Ba₂BiUSe₆ [P2₁/c] was studied in r2SCAN+rVV10, where its shortest U–Se bond length equals 2.72 Å, its shortest Bi–Se bond length equals 2.87 Å and its shortest Ba–Se bond length equals 3.25 Å.
Zr₃As [P4₂/n] was studied in DFT-r2SCAN, where its shortest Zr–As bond length equals 2.75 Å.
PdCu2Sn4 [R-3m] was studied in DFT-r2SCAN, where its shortest Pd–Cu bond length equals 2.62 Å, its shortest Cu–Sn bond length equals 2.65 Å and its shortest Pd–Sn bond length equals 2.77 Å.
Within DFT-r2SCAN, Pr₂MgNi₂ [P4/mbm] is found to have a distance between nearest nickel atoms of 2.46 Å, a shortest Pr–Ni bond length of 2.95 Å and a shortest Mg–Ni bond length of 3.03 Å.
Within r2SCAN+rVV10, C₁₄H₁₈I₂N₂P₂ [P2₁] is found to have a shortest C–H bond length of 1.08 Å, a distance between nearest carbon atoms of 1.37 Å, a shortest C–N bond length of 1.46 Å, a shortest P–N bond length of 1.63 Å, a shortest C–P bond length of 1.78 Å and a shortest P–I bond length of 2.55 Å.
Within DFT-r2SCAN, TcIr [P6̄m2] is found to have a shortest Tc–Ir bond length of 2.69 Å.
Within r2SCAN+rVV10, YbSbI₆ [C2] is found to have a shortest Sb–I bond length of 3.00 Å and a shortest Yb–I bond length of 3.01 Å.
Ta₂Fe₇ [Fmmm] was studied in DFT-r2SCAN, where its distance between nearest iron atoms equals 2.32 Å and its shortest Ta–Fe bond length equals 2.73 Å.
V₄C₂SbAs [P6̄m2] was studied in DFT-r2SCAN, where its shortest V–C bond length equals 2.05 Å, its shortest V–As bond length equals 2.52 Å and its shortest V–Sb bond length equals 2.84 Å.
Within DFT-r2SCAN, Ba2AcRhO6 [C2/m] is found to have a shortest Rh–O bond length of 1.94 Å, a shortest Ac–O bond length of 2.41 Å and a shortest Ba–O bond length of 2.77 Å.
Pr₃Cu₄Sn₄ [Immm] was studied in DFT-r2SCAN, where its distance between nearest copper atoms equals 2.54 Å, its shortest Cu–Sn bond length equals 2.66 Å and its shortest Pr–Sn bond length equals 3.12 Å.
Within DFT-r2SCAN, Mo6AlSi [Pm-3] is found to have a distance between nearest molybdenum atoms of 2.44 Å, a shortest Mo–Si bond length of 2.74 Å and a shortest Mo–Al bond length of 2.75 Å.
Within r2SCAN+rVV10, Ba₂AuSb₂ [C2/m] is found to have a shortest Au–Sb bond length of 2.73 Å and a shortest Ba–Sb bond length of 3.49 Å.
C₄H₁₀N₄S₂ [P2₁/c] was studied in r2SCAN+rVV10, where its shortest H–N bond length equals 1.03 Å, its shortest C–H bond length equals 1.09 Å, its shortest C–N bond length equals 1.18 Å and its shortest C–S bond length equals 1.62 Å.
ErMoC₂ [Pnma] was studied in DFT-r2SCAN, where its shortest Mo–C bond length equals 2.01 Å and its shortest Er–C bond length equals 2.43 Å.
Within r2SCAN+U+rVV10, Cs2CoI4 [Pnma] is found to have a shortest Co–I bond length of 2.59 Å and a shortest Cs–I bond length of 3.78 Å.
Cs₄SnGe₃Br₁₂ [Im3̄m] was studied in r2SCAN+rVV10, where its shortest Ge–Br bond length equals 2.71 Å, its shortest Sn–Br bond length equals 2.85 Å and its shortest Cs–Br bond length equals 3.93 Å.
Within DFT-r2SCAN, CaZrPt₂ [P4/mmm] is found to have a shortest Zr–Pt bond length of 2.81 Å and a shortest Ca–Pt bond length of 3.18 Å.
Within DFT-r2SCAN, CePaS₄ [I4₁/amd] is found to have a shortest Pa–S bond length of 2.79 Å and a shortest Ce–S bond length of 2.91 Å.
Within DFT-r2SCAN, TlPu(CO3)2 [C2/c] is found to have a shortest C–O bond length of 1.27 Å, a shortest Pu–O bond length of 2.37 Å and a shortest Tl–O bond length of 2.90 Å.
Ti₅Mo₄Pd [P4/mmm] was studied in DFT-r2SCAN, where its shortest Ti–Mo bond length equals 2.68 Å and its shortest Ti–Pd bond length equals 2.77 Å.
Ba₄N₂Cl [R3̄m] was studied in r2SCAN+rVV10, where its shortest Ba–N bond length equals 2.75 Å and its shortest Ba–Cl bond length equals 3.29 Å.
Ba2UNpO6 [C2/m] was studied in r2SCAN+U, where its shortest Np–O bond length equals 2.25 Å, its shortest U–O bond length equals 2.25 Å and its shortest Ba–O bond length equals 2.69 Å.
Fr₃Cd₂Cl₇ [I4/mmm] was studied in r2SCAN+rVV10, where its shortest Cd–Cl bond length equals 2.58 Å and its shortest Fr–Cl bond length equals 3.53 Å.
Within DFT-r2SCAN, Mn₂Co₄GaSi [R3̄m] is found to have a shortest Co–Si bond length of 2.38 Å, a shortest Mn–Co bond length of 2.40 Å and a shortest Co–Ga bond length of 2.46 Å.
C14H18N2O4 [P-1] was studied in r2SCAN+rVV10, where its shortest C–H bond length equals 1.08 Å, its shortest H–N bond length equals 1.12 Å, its shortest C–O bond length equals 1.25 Å and its distance between nearest carbon atoms equals 1.38 Å.
Within r2SCAN+rVV10, C₁₅H₁₂O₂S [P1̄] is found to have a shortest C–H bond length of 1.08 Å, a distance between nearest carbon atoms of 1.37 Å, a shortest C–O bond length of 1.37 Å and a shortest O–S bond length of 1.50 Å.
TlRa₂Cu₂CmO₇ [Pmm2] was studied in DFT-r2SCAN, where its shortest Cu–O bond length equals 1.96 Å, its shortest Tl–O bond length equals 2.11 Å, its shortest Cm–O bond length equals 2.46 Å and its shortest Ra–O bond length equals 2.72 Å.
Nb₄InAlC₂ [P6̄m2] was studied in DFT-r2SCAN, where its shortest Nb–C bond length equals 2.18 Å, its shortest Nb–Al bond length equals 2.88 Å and its shortest Nb–In bond length equals 3.04 Å.
NH₄Sn(SO₄)F [P2₁/c] was studied in r2SCAN+rVV10, where its shortest N–H bond length equals 1.03 Å, its shortest S–O bond length equals 1.45 Å, its shortest H–F bond length equals 1.79 Å and its shortest Sn–F bond length equals 2.03 Å.
Within DFT-r2SCAN, Sc2Ni2Zn [Immm] is found to have a distance between nearest nickel atoms of 2.35 Å, a shortest Ni–Zn bond length of 2.47 Å and a shortest Sc–Ni bond length of 2.61 Å.
Within DFT-r2SCAN, MnAu₅Bi [P4/mmm] is found to have a distance between nearest gold atoms of 2.85 Å, a shortest Mn–Au bond length of 2.85 Å and a shortest Au–Bi bond length of 3.04 Å.